Simulation summary

Q: What does r2SCAN give for tetragonal CuMgSTe in No. 123?
A: The V/N is 20.0 Å³ per atom.

Task: estimate the r2SCAN result for monoclinic Al3Ir7 in No. 12 ((010)-plane biaxial strain: +1%).
Answer: a 13.57 Å, b 4.055 Å, length of lattice vector c 5.315 Å, density 16.79 g/cm^3, average nearest-neighbor distance 2.523 Å and distance from iridium to the closest atom in its first coordination shell 2.513 Å

Task: estimate the PBEsol result for hexagonal neptunium(III) bromide (NpBr3) in No. 176.
Answer: largest on-site spin moment 3.779 μB

Task: estimate the r2SCAN result for trigonal Pd2MoTi3 in No. 164 (at p = 8 GPa).
Answer: V/N 14.9 Å³ per atom